First-principles data

amorphous Ga2O3, O atom (bonded to 3 Ga; 2.56 Å from the defect) at an O vacancy (charge 0; the missing O was bonded to 4 Ga; nearest metals Ga at 2.0 Å, Ga at 2.1 Å, Ga at 2.3 Å, Ga at 2.3 Å and Ga at 3.1 Å) by DFT-r2SCAN (remark: such values missed their lab check; a learned potential made the glass) => NQCC C_Q for ¹⁷O 5.45 MHz, η (EFG) 0.34
amorphous indium zinc oxide with an atomic In:Zn ratio of 1:2, O atom (bonded to 2 In and 2 Zn; 2.72 Å from the defect) at an O vacancy with one H 3.9 Å away (charge -1; as H on metal; the missing O was bonded to 1 In and 3 Zn; the metals nearest to the vacant site are In at 1.7 Å, Zn at 1.8 Å, In at 2.4 Å, In at 2.5 Å and Zn at 3.2 Å) by LAK on r²SCAN geometries (remark: such values missed their lab check; a learned potential made the glass; it may ionize in a larger cell; metals trap two of the electrons, and in HSE06 such forms are almost never as stable as charge +1; includes a lasting rearrangement of the glass) => NQCC C_Q for ¹⁷O 2.22 MHz
amorphous indium gallium oxide with an atomic In:Ga ratio of 1:5, O atom (bonded to 3 Ga; 2.61 Å from the defect) at an O vacancy with one H 2.8 Å away (charge -1; as H on metal; the missing O was bonded to 3 Ga; the metals nearest to the vacant site are Ga at 1.5 Å, Ga at 1.7 Å, Ga at 2.2 Å, Ga at 3.2 Å and Ga at 3.3 Å) by HSE06 on r²SCAN geometries (remark: such values missed their lab check; a learned potential made the glass; metals trap two of the electrons, and in HSE06 such forms are almost never as stable as charge +1) => NQCC C_Q for ¹⁷O 6.52 MHz
amorphous InGaZnO4, O atom (bonded to 1 In, 1 Ga and 1 Zn; 3.58 Å from the defect) at an O vacancy (charge +2; the missing O was bonded to 1 In, 1 Ga and 2 Zn; nearest metals Zn at 1.9 Å, Ga at 2.0 Å, Zn at 2.4 Å, In at 2.5 Å and Ga at 3.2 Å) by HSE06 on r²SCAN geometries (remark: such values missed their lab check; a learned potential made the glass) => NQCC C_Q for ¹⁷O 5.39 MHz
amorphous indium gallium oxide with an atomic In:Ga ratio of 1:1, O atom (bonded to 1 In and 2 Ga; 3.65 Å from the defect) at interstitial H (charge +1; as a hydroxyl; nearest metals In at 2.5 Å, Ga at 2.5 Å, Ga at 2.7 Å, Ga at 3.1 Å and Ga at 3.1 Å) by HSE06 on r²SCAN geometries (remark: such values missed their lab check; a learned potential made the glass; includes a lasting rearrangement of the glass) => NQCC C_Q for ¹⁷O 5.84 MHz
amorphous gallium zinc oxide with an atomic Ga:Zn ratio of 2:1, O atom (bonded to 2 Ga and 1 Zn at 1.83 to 1.97 Å) (the higher in coupling of 2 such), defect-free quenched configuration #4 by r²SCAN with semicore states (remark: such values missed their lab check; a learned potential made the glass) => NQCC C_Q for ¹⁷O 5.84 MHz
amorphous 1:2:1 indium-gallium-zinc oxide, O atom (bonded to 1 In, 2 Ga and 1 Zn; 2.87 Å from the defect) at interstitial H (charge -1; as a hydroxyl; nearest metals Zn at 2.3 Å, Ga at 2.6 Å, In at 2.7 Å, In at 2.7 Å and In at 2.8 Å) by HSE06 on r²SCAN geometries (remark: such values missed their lab check; a learned potential made the glass; metals trap two of the electrons, and in HSE06 such forms are almost never as stable as charge +1; includes a lasting rearrangement of the glass) => NQCC C_Q for ¹⁷O 2.88 MHz
amorphous In-Ga-Zn oxide (In:Ga:Zn = 1:3:6), O atom (bonded to 4 Zn; 2.82 Å from the defect) at interstitial H (charge -1; as H on metal; nearest metals Zn at 1.6 Å, Zn at 1.7 Å, Zn at 2.8 Å, Zn at 2.8 Å and Ga at 2.9 Å) by HSE06 on r²SCAN geometries (remark: such values missed their lab check; a learned potential made the glass; usually not the lowest form at this charge; includes a lasting rearrangement of the glass) => NQCC C_Q for ¹⁷O 3.88 MHz
amorphous indium zinc oxide with an atomic In:Zn ratio of 1:5, O atom (bonded to 4 Zn; 2.07 Å from the defect) at interstitial H (charge +1; as a hydroxyl; nearest metals Zn at 2.4 Å, Zn at 2.5 Å, Zn at 2.5 Å, Zn at 2.6 Å and Zn at 2.6 Å) by LAK on r²SCAN geometries (remark: such values missed their lab check; a learned potential made the glass; includes a lasting rearrangement of the glass) => NQCC C_Q for ¹⁷O 2.59 MHz
amorphous gallium zinc oxide with an atomic Ga:Zn ratio of 1:1, O atom (bonded to 2 Ga and 1 Zn; 3.20 Å from the defect) at interstitial H (charge -1; as a hydroxyl; nearest metals Zn at 2.3 Å, Zn at 2.4 Å, Ga at 2.6 Å, Zn at 2.9 Å and Ga at 2.9 Å) by LAK on r²SCAN geometries (remark: such values missed their lab check; a learned potential made the glass; metals trap two of the electrons; includes a lasting rearrangement of the glass) => NQCC C_Q for ¹⁷O 2.72 MHz
amorphous In-Ga-Zn oxide (In:Ga:Zn = 3:1:2), O atom (bonded to 3 In and 1 Zn; 2.47 Å from the defect) at interstitial H (charge -1; as H on metal; nearest metals Zn at 1.7 Å, In at 1.9 Å, In at 2.2 Å, In at 2.8 Å and In at 3.2 Å) by HSE06 on r²SCAN geometries (remark: such values missed their lab check; a learned potential made the glass; usually not the lowest form at this charge; the sign means little, as η is near 1) => NQCC C_Q for ¹⁷O -2.30 MHz
amorphous indium zinc oxide with an atomic In:Zn ratio of 1:1, O atom (bonded to 2 In and 2 Zn; 3.43 Å from the defect) at an O vacancy (charge +2; the missing O was bonded to 4 In; nearest metals In at 2.3 Å, In at 2.5 Å, In at 2.7 Å, In at 2.8 Å and Zn at 3.1 Å) by DFT-r2SCAN (remark: such values missed their lab check; a learned potential made the glass; includes a lasting rearrangement of the glass) => NQCC C_Q for ¹⁷O 4.30 MHz, η (EFG) 0.09
amorphous indium zinc oxide with an atomic In:Zn ratio of 1:3, O atom (bonded to 2 In and 2 Zn; 3.88 Å from the defect) at an O vacancy (charge +2; the missing O was bonded to 1 In and 3 Zn; nearest metals Zn at 2.1 Å, Zn at 2.1 Å, In at 2.5 Å, Zn at 2.8 Å and In at 3.3 Å) by DFT-r2SCAN (remark: such values missed their lab check; a learned potential made the glass) => NQCC C_Q for ¹⁷O 0.77 MHz, η (EFG) 0.35
amorphous indium zinc oxide with an atomic In:Zn ratio of 2:1, O atom (bonded to 3 In and 1 Zn; 3.54 Å from the defect) at interstitial H (charge +1; as a hydroxyl; nearest metals In at 2.6 Å, In at 2.7 Å, In at 2.7 Å, Zn at 2.8 Å and In at 2.9 Å) by DFT-r2SCAN (remark: such values missed their lab check; a learned potential made the glass; includes a lasting rearrangement of the glass) => NQCC C_Q for ¹⁷O 1.28 MHz, η (EFG) 0.26
amorphous 3:1:1 indium-gallium-zinc oxide, O atom (of a hydroxyl; neighbours In at 2.17 Å (which has 5 O), In at 2.37 Å (6 O), In at 2.55 Å (6 O); H at 0.993 Å; 0.99 Å from the defect) at interstitial H (charge +1; as a hydroxyl; nearest metals In at 2.4 Å, Zn at 2.6 Å, In at 2.6 Å, In at 2.9 Å and Ga at 3.0 Å) by HSE06 on r²SCAN geometries (remark: such values missed their lab check; a learned potential made the glass) => NQCC C_Q for ¹⁷O 5.55 MHz, η (EFG) 0.65
amorphous indium gallium oxide with an atomic In:Ga ratio of 2:1, O atom (bonded to 2 In and 1 Ga; 3.05 Å from the defect) at an O vacancy holding two H (charge +2; as one H on metal and a hydroxyl; the missing O was bonded to 4 In; nearest metals In at 2.1 Å, In at 2.2 Å, In at 2.5 Å, In at 2.6 Å and Ga at 3.6 Å) by LAK on r²SCAN geometries (remark: such values missed their lab check; a learned potential made the glass) => NQCC C_Q for ¹⁷O -4.03 MHz
amorphous 2:3:1 indium-gallium-zinc oxide, O atom (bonded to 2 In, 1 Ga and 1 Zn; 3.26 Å from the defect) at an O vacancy holding one H (charge +1; as H on metal; the missing O was bonded to 3 In and 1 Ga; nearest metals In at 2.3 Å, In at 2.4 Å, Ga at 2.4 Å, In at 2.5 Å and Ga at 2.8 Å) by DFT-r2SCAN (remark: such values missed their lab check; a learned potential made the glass) => NQCC C_Q for ¹⁷O -4.55 MHz, η (EFG) 0.52
amorphous Ga-Zn oxide (Ga:Zn = 1:2), O atom (bonded to 1 Ga and 3 Zn; 2.89 Å from the defect) at interstitial H (charge +1; as a hydroxyl; nearest metals Zn at 2.3 Å, Zn at 2.4 Å, Ga at 2.5 Å, Zn at 2.5 Å and Zn at 2.5 Å) by LAK on r²SCAN geometries (remark: such values missed their lab check; a learned potential made the glass) => NQCC C_Q for ¹⁷O -2.19 MHz
amorphous In-Ga-Zn oxide (In:Ga:Zn = 1:3:2), O atom (bonded to 2 In and 2 Ga; 4.00 Å from the defect) at interstitial H (charge -1; as a hydroxyl; nearest metals Zn at 2.6 Å, Zn at 2.7 Å, Ga at 2.7 Å, In at 2.8 Å and Ga at 2.9 Å) by LAK on r²SCAN geometries (remark: such values missed their lab check; a learned potential made the glass; metals trap two of the electrons, and in HSE06 such forms are almost never as stable as charge +1) => NQCC C_Q for ¹⁷O -2.74 MHz
amorphous 1:1:2 indium-gallium-zinc oxide, O atom (bonded to 2 In and 2 Zn; 2.50 Å from the defect) at an O vacancy holding one H (charge -1; as H on metal; the missing O was bonded to 2 In and 2 Zn; nearest metals Zn at 1.7 Å, Zn at 2.0 Å, In at 2.1 Å, In at 2.1 Å and In at 3.1 Å) by LAK on r²SCAN geometries (remark: such values missed their lab check; a learned potential made the glass; it may ionize in a larger cell; metals trap two of the electrons, and in HSE06 such forms are almost never as stable as charge +1) => NQCC C_Q for ¹⁷O -1.97 MHz
amorphous Ga-Zn oxide (Ga:Zn = 1:5), O atom (bonded to 4 Zn; 3.89 Å from the defect) at interstitial H (charge -1; as H on metal; nearest metals Zn at 1.7 Å, Zn at 1.7 Å, Ga at 2.9 Å, Zn at 3.2 Å and Zn at 3.2 Å) by LAK on r²SCAN geometries (remark: such values missed their lab check; a learned potential made the glass; usually not the lowest form at this charge) => NQCC C_Q for ¹⁷O -1.55 MHz
amorphous In-Zn oxide (In:Zn = 5:1), O atom (bonded to 2 In and 1 Zn at 1.89 to 2.12 Å), defect-free, quenched sample 4 by r²SCAN with semicore states (remark: such values missed their lab check; a learned potential made the glass) => NQCC C_Q for ¹⁷O 6.37 MHz
amorphous In-Ga-Zn oxide (In:Ga:Zn = 1:4:1), O atom (bonded to 2 In and 1 Zn; to 2 In, 1 Ga and 1 Zn without the defect; 3.75 Å from the defect) at interstitial H (charge +1; as a hydroxyl; nearest metals Ga at 2.3 Å, In at 2.8 Å, Ga at 3.0 Å, Zn at 3.1 Å and Ga at 3.2 Å) by HSE06 on r²SCAN geometries (remark: such values missed their lab check; a learned potential made the glass; includes a lasting rearrangement of the glass; the sign means little, as η is near 1) => NQCC C_Q for ¹⁷O 2.41 MHz
amorphous 3:2:1 indium-gallium-zinc oxide, O atom (bonded to 2 In and 1 Ga; 3.61 Å from the defect) at an O vacancy (charge +2; the missing O was bonded to 3 In; nearest metals In at 2.0 Å, In at 2.3 Å, In at 2.4 Å, Ga at 3.1 Å and Ga at 3.4 Å) by HSE06 on r²SCAN geometries (remark: such values missed their lab check; a learned potential made the glass) => NQCC C_Q for ¹⁷O 5.73 MHz
amorphous 4:1:1 indium-gallium-zinc oxide, O atom (bonded to 3 In and 1 Zn at 2.06 to 2.22 Å), defect-free quenched configuration #5 by r²SCAN with semicore states (remark: such values missed their lab check; a learned potential made the glass) => NQCC C_Q for ¹⁷O 2.69 MHz
amorphous 2:1:3 indium-gallium-zinc oxide, O atom (bonded to 2 In, 1 Ga and 1 Zn at 1.85 to 2.35 Å), defect-free quenched configuration #4 by LAK on r²SCAN geometries (remark: such values missed their lab check; a learned potential made the glass) => NQCC C_Q for ¹⁷O 2.85 MHz
amorphous Ga-Zn oxide (Ga:Zn = 5:1), O atom (bonded to 2 Ga and 1 Zn; 2.79 Å from the defect) at interstitial H (charge +1; as a hydroxyl; nearest metals Ga at 2.5 Å, Ga at 2.5 Å, Ga at 2.8 Å, Zn at 3.1 Å and Zn at 3.3 Å) by DFT-r2SCAN (remark: such values missed their lab check; a learned potential made the glass) => NQCC C_Q for ¹⁷O 5.41 MHz, η (EFG) 0.49